Within rev-vdW-DF2, the band of the O-H stretch of weakly hydrogen-bonded OH bonded to Si (the higher in wavenumber of 2 such; 3 modes per cell) at the reacting site before the step O-H* + HfCl4 → O-HfCl3* + HCl on Q³ α-cristobalite SiO2(101) surface (4.9 SiOH nm⁻²) (1.6 nm² cell) (remark: not checked against measurements) is found to have an out-of-plane IR intensity per cell of 8.3 km/mol.